BaFeSO (P21/m, monoclinic) by GGA-PBEsol (remark: doubtful: it relaxed to a cell whose proportions differ from the given one's by over 8%) -> modulus of rigidity (Hill average) 39.93 GPa, Hill-averaged Young's modulus 99.88 GPa, maximum phonon frequency at Γ (simulation cell) 638.0 cm-1, largest atomic spin magnetic moment 2.662 μB, isotropic Poisson ratio (VRH) 0.251, aggregate compressional wave velocity VP 4.690 km/s
CaMg2NBi (P4/mmm) by PET-OMAD-S (machine-learned potential) -> modulus of rigidity (Hill average) 54.26 GPa, Hill-averaged Young's modulus 129.6 GPa, maximum phonon frequency at Γ (simulation cell) 438.8 cm-1, isotropic Poisson ratio (VRH) 0.194, aggregate compressional wave velocity VP 5.110 km/s, speed of sound (shear waves, polycrystal) 3.148 km/s
Mg4IrNiIn2 (P-6m2, hexagonal) by MACE-MPA-0 (machine-learned potential) -> modulus of rigidity (Hill average) 27.69 GPa, Hill-averaged Young's modulus 73.09 GPa, elastic stiffness constant C11 118.6 GPa, elastic stiffness constant C12 80.97 GPa, elastic stiffness constant C13 24.91 GPa, elastic stiffness constant C33 118.7 GPa
Ba2SrO3 (Cmcm) by rigid-ion Morse (force field) -> modulus of rigidity (Hill average) 29.27 GPa, Hill-averaged Young's modulus 75.46 GPa, maximum phonon frequency at Γ (simulation cell) 486.1 cm-1, alloy formation enthalpy from the P63/mmc parent compounds BaO and SrO 14.65 meV atom⁻¹, isotropic Poisson ratio (VRH) 0.289, aggregate compressional wave velocity VP 4.129 km/s
YRu2RhB2 (Cmmm) by PET-OMat-S (machine-learned potential) -> modulus of rigidity (Hill average) 107.6 GPa, Hill-averaged Young's modulus 275.8 GPa, isotropic Poisson ratio (VRH) 0.282, aggregate compressional wave velocity VP 6.385 km/s, speed of sound (shear waves, polycrystal) 3.520 km/s, Debye temperature (elastic) 493.6 K
Mg3Hg3Se5Te (P3m1) by GGA-PBEsol -> modulus of rigidity (Hill average) 13.28 GPa, Hill-averaged Young's modulus 36.38 GPa, elastic stiffness constant C11 66.45 GPa, elastic stiffness constant C12 41.67 GPa, elastic stiffness constant C13 33.56 GPa, elastic stiffness constant C33 69.79 GPa
Ga3TeSe2 (Cm, monoclinic) by rVV10 -> modulus of rigidity (Hill average) 15.46 GPa, Hill-averaged Young's modulus 39.26 GPa, isotropic Poisson ratio (VRH) 0.270
InNiCu2Sn8 (I4/mmm, tetragonal) by MACE-MPA-0 (machine-learned potential) -> modulus of rigidity (Hill average) 6.88 GPa, Hill-averaged Young's modulus 19.88 GPa, elastic stiffness constant C11 76.94 GPa, elastic stiffness constant C12 54.54 GPa, elastic stiffness constant C13 46.95 GPa, elastic stiffness constant C33 85.59 GPa
PdPt3As8 (R-3) by PET-OMAD-S (machine-learned potential) -> modulus of rigidity (Hill average) 71.62 GPa, Hill-averaged Young's modulus 182.7 GPa, maximum phonon frequency at Γ (simulation cell) 272.4 cm-1, alloy formation enthalpy from the Pa-3 parent compounds PtAs2 and PdAs2 -0.933 meV atom⁻¹, isotropic Poisson ratio (VRH) 0.275, aggregate compressional wave velocity VP 4.816 km/s
Sc4GaN5 (R-3m, rhombohedral) by PET-MAD-S 1.6 (machine-learned potential) -> modulus of rigidity (Hill average) 137.3 GPa, Hill-averaged Young's modulus 338.8 GPa, elastic stiffness constant C11 427.4 GPa, elastic stiffness constant C12 123.1 GPa, elastic stiffness constant C13 94.63 GPa, elastic stiffness constant C33 431.6 GPa
La2Cu2Al5Ga (Amm2, orthorhombic) by MACE-MPA-0 (machine-learned potential) -> modulus of rigidity (Hill average) 51.09 GPa, Hill-averaged Young's modulus 125.8 GPa, maximum phonon frequency at Γ (simulation cell) 313.4 cm-1, alloy formation enthalpy from the I4mm parent compounds LaCuGa3 and LaCuAl3 -19.16 meV atom⁻¹, isotropic Poisson ratio (VRH) 0.232, aggregate compressional wave velocity VP 5.333 km/s
Ti2Ru2C3 (C2/m, monoclinic) by MACE-MPA-0 (machine-learned potential) -> modulus of rigidity (Hill average) 123.7 GPa, Hill-averaged Young's modulus 301.3 GPa, isotropic Poisson ratio (VRH) 0.217, aggregate compressional wave velocity VP 6.846 km/s, speed of sound (shear waves, polycrystal) 4.113 km/s, Debye temperature (elastic) 612.2 K
Zn3HgSe4 (Cm, monoclinic) by PET-OMat-S+D3(BJ) (machine-learned potential) -> modulus of rigidity (Hill average) 21.91 GPa, Hill-averaged Young's modulus 58.34 GPa, maximum phonon frequency at Γ (simulation cell) 218.4 cm-1, alloy formation enthalpy from the P63mc parent compounds ZnSe and HgSe 18.95 meV atom⁻¹, isotropic Poisson ratio (VRH) 0.331, aggregate compressional wave velocity VP 3.774 km/s
Rb2TaSCl5 (I4mm, tetragonal) by PET-MAD-S 1.6+D3(BJ) (machine-learned potential) -> modulus of rigidity (Hill average) 8.70 GPa, Hill-averaged Young's modulus 22.50 GPa, elastic stiffness constant C11 34.02 GPa, elastic stiffness constant C12 7.92 GPa, elastic stiffness constant C13 13.36 GPa, elastic stiffness constant C33 26.02 GPa
Ba2Bi2O2TeS2 (C2/m, monoclinic) by GGA-PBEsol -> modulus of rigidity (Hill average) 19.76 GPa, Hill-averaged Young's modulus 48.30 GPa, maximum phonon frequency at Γ (simulation cell) 546.9 cm-1, isotropic Poisson ratio (VRH) 0.222, aggregate compressional wave velocity VP 2.936 km/s, speed of sound (shear waves, polycrystal) 1.755 km/s
Na2BiInTe4 (P2/m, monoclinic) by GGA-PBEsol -> modulus of rigidity (Hill average) 16.99 GPa, Hill-averaged Young's modulus 43.00 GPa, isotropic Poisson ratio (VRH) 0.266, aggregate compressional wave velocity VP 3.000 km/s, speed of sound (shear waves, polycrystal) 1.695 km/s, Debye temperature (elastic) 178.8 K
Hf3Pt2Au (P4/mmm, tetragonal) by PET-OMat-S (machine-learned potential) -> modulus of rigidity (Hill average) 26.95 GPa, Hill-averaged Young's modulus 76.64 GPa, elastic stiffness constant C11 191.3 GPa, elastic stiffness constant C12 151.6 GPa, elastic stiffness constant C13 152.6 GPa, elastic stiffness constant C33 181.5 GPa
HfGeO4 (Cmmm, orthorhombic) by SevenNet-0 (machine-learned potential) -> modulus of rigidity (Hill average) 106.2 GPa, Hill-averaged Young's modulus 271.9 GPa, isotropic Poisson ratio (VRH) 0.281, aggregate compressional wave velocity VP 6.686 km/s, speed of sound (shear waves, polycrystal) 3.693 km/s, Debye temperature (elastic) 547.5 K
AlB6N4P3 (R3m, rhombohedral) by MACE-MPA-0 (machine-learned potential) -> modulus of rigidity (Hill average) 99.96 GPa, Hill-averaged Young's modulus 262.4 GPa, elastic stiffness constant C11 351.4 GPa, elastic stiffness constant C12 175.2 GPa, elastic stiffness constant C13 138.3 GPa, elastic stiffness constant C33 507.9 GPa
Cd5S2Se2Te (I-4m2) by Stillinger-Weber (force field) -> modulus of rigidity (Hill average) 30.47 GPa, Hill-averaged Young's modulus 76.75 GPa, elastic stiffness constant C11 92.92 GPa, elastic stiffness constant C12 27.30 GPa, elastic stiffness constant C13 37.48 GPa, elastic stiffness constant C33 88.23 GPa
CaAsN (P21/m, monoclinic) by PET-OMAD-S (machine-learned potential) -> modulus of rigidity (Hill average) 37.64 GPa, Hill-averaged Young's modulus 94.23 GPa, isotropic Poisson ratio (VRH) 0.252, aggregate compressional wave velocity VP 5.348 km/s, speed of sound (shear waves, polycrystal) 3.081 km/s, Debye temperature (elastic) 388.6 K
PtZn2Si (P63/mmc, hexagonal) by PET-OMat-S (machine-learned potential) -> modulus of rigidity (Hill average) 36.32 GPa, Hill-averaged Young's modulus 99.53 GPa, elastic stiffness constant C11 212.3 GPa, elastic stiffness constant C12 154.7 GPa, elastic stiffness constant C13 55.66 GPa, elastic stiffness constant C33 211.8 GPa
Sc6InN7 (R-3, rhombohedral) by PET-OMat-S (machine-learned potential) -> modulus of rigidity (Hill average) 134.7 GPa, Hill-averaged Young's modulus 326.1 GPa, elastic stiffness constant C11 375.8 GPa, elastic stiffness constant C12 98.85 GPa, elastic stiffness constant C13 87.60 GPa, elastic stiffness constant C33 387.8 GPa
BaSr2Si6 (R-3) by PET-OMAD-S (machine-learned potential) -> modulus of rigidity (Hill average) 32.37 GPa, Hill-averaged Young's modulus 80.94 GPa, maximum phonon frequency at Γ (simulation cell) 417.9 cm-1, alloy formation enthalpy from the P-3m1 parent compounds BaSi2 and SrSi2 3.512 meV atom⁻¹, isotropic Poisson ratio (VRH) 0.250, aggregate compressional wave velocity VP 5.054 km/s